DFT results

- PdNiYLa (space group Amm2): r2SCAN plasma frequency 4.13 eV, Fermi-surface rms average of v<sub>F</sub> 4.76 ×10⁵ m/s, figure of merit ρ<sub>0λ</sub> 14.2 ×10⁻¹⁶ Ω m², minimum plasma frequency 3.25 eV, maximum plasma energy ħω_p 4.69 eV, product of bulk resistivity and mean free path (ρ<sub>0λ</sub>) along the optimal axis 11.3 ×10⁻¹⁶ Ω m²
- PtPd<sub>6</sub>Sc (space group P4/mmm): r2SCAN unscreened intraband plasma energy 4.09 eV, minimum Drude plasma frequency over polarization directions 3.83 eV, ħω of the lowest plasmon 8.41 eV, plasmonic FOM (−Re ε/Im ε) at 633 nm 0.04, α<sub>s</sub> (opaque sample) 36 %, visible light transmittance of a 10 nm film 18 %
- AuPd<sub>3</sub>Ca<sub>2</sub>Si<sub>4</sub> (space group P-4m2): r2SCAN shear modulus G 45.3 GPa, Young's modulus 120 GPa, transverse contraction ratio 0.32, calculated density 6.64 g/cm³, bulk modulus 112 GPa, elastic anisotropy (universal index) 0.33
- Au<sub>2</sub>NiMgO<sub>6</sub> (space group C2/c): r²SCAN+U plasma frequency 1.30 eV, Fermi-surface rms average of v<sub>F</sub> 1.47 ×10⁵ m/s, figure of merit ρ<sub>0λ</sub> 47.1 ×10⁻¹⁶ Ω m², minimum plasma frequency 0.71 eV, maximum plasma energy ħω_p 1.79 eV, product of bulk resistivity and mean free path (ρ<sub>0λ</sub>) along the optimal axis 27.2 ×10⁻¹⁶ Ω m²
- AlLa<sub>3</sub>C<sub>3</sub> (space group Pmma): r²SCAN+rVV10 average Bader volume of La 24.2 Å3, average Bader volume of Al 27.6 Å3, average Bader volume of C 17.3 Å3
- Sn<sub>2</sub>Sc<sub>2</sub>Y<sub>2</sub>O (space group I4/mmm): r2SCAN Im ε<sub>inter</sub> at ħω = 3 eV 9.2, Im ε<sub>inter</sub> at ħω = 5 eV 8.5
- tetragonal LaOF (space group P4/nmm): HSE06 calculated minimum direct energy gap 6.46 eV, calculated electronic band gap E<sub>g</sub> with SOC included 6.36 eV
- VFeO<sub>4</sub> (space group C2/m): r²SCAN+U valence-band separation E<sub>v1</sub> − E<sub>v2</sub> within the VBM spin channel 0.07 eV
- C<sub>13</sub>H<sub>11</sub>CuN<sub>3</sub>O<sub>2</sub>S (space group P-1): r²SCAN+rVV10 magnitude of the S quadrupole coupling constant 35.8 MHz, position of the highest-frequency peak in the sulfur NQR spectrum 17.9 MHz
- BiAg<sub>5</sub>Ba<sub>2</sub>S<sub>6</sub> (space group C2/m): r2SCAN energy above the convex hull 0.0 meV per atom, E<sub>coh</sub> per atom 3.62 eV per atom, calculated density 6.08 g/cm³, formation energy with SOC -0.850 eV per atom
- Ga<sub>4</sub>Zn (space group P4/mmm): r2SCAN average Bader charge of Zn -0.05 e, average Bader charge of Ga 0.01 e
- Rh<sub>2</sub>Ti<sub>2</sub>La (space group I4/mmm): r2SCAN real part of the dielectric constant at a wavelength of 633 nm 2.8, imaginary part of the relative permittivity at 633 nm 22
- Zr4CoCuAs2 (space group Pm): r2SCAN elastic stiffness constant C<sub>44</sub> 111 GPa, elastic stiffness constant C<sub>55</sub> 75.5 GPa, elastic stiffness constant C<sub>66</sub> 87.8 GPa, elastic stiffness constant C<sub>15</sub> -12.3 GPa, elastic stiffness constant C<sub>25</sub> 6.3 GPa, elastic stiffness constant C<sub>35</sub> -9.6 GPa
- Ni2Pd (space group I4/mmm): r2SCAN average Bader charge of Ni 0.13 e, average Bader charge of Pd -0.26 e
- NpFr<sub>2</sub>S<sub>4</sub> (space group I4/mmm): r²SCAN+rVV10 ΔE<sub>f</sub> -1.38 eV per atom
- FeTi<sub>3</sub> (space group Cmcm): r2SCAN Ti 3d PDOS per atom integrated over occupied states 2.9, Ti 3d-band center vs. E<sub>F</sub> (occupied states) -1.47 eV, Fe 3d PDOS per atom integrated over occupied states 6.9, Fe 3d-band center vs. E<sub>F</sub> (occupied states) -2.09 eV